Simulation summary

Crystal  Symmetry  Theory  G_H [GPa]  Aggregate Young's modulus Y (VRH) [GPa]  C11 [GPa]  C12 [GPa]  C13 [GPa]  C33 [GPa]
Nb2RuAg  P4/mmm  MACE-MPA-0 (machine-learned potential)  55.42  147.5  235.2  104.4  108.5  200.5